At the r²SCAN+U level, Ca2FeAl2Si3O13 (P21/m) shows an average Bader volume per Ca atom of 11.9 Å^3, an average Bader volume per Fe atom of 8.0 Å^3, an average Bader volume per Al atom of 3.1 Å^3, an average Bader volume per Si atom of 2.8 Å^3 and an average Bader volume per O atom of 14.2 Å^3.
According to DFT-r2SCAN, PbCuPuS3 (P21/m) has a m_e* (20° from [101]) of 1.5 m_0, a m_e* (10° from [10−1]) of 5.3 m_0 and an effective mass of electrons along the crystallographic b axis of 6.8 m_0.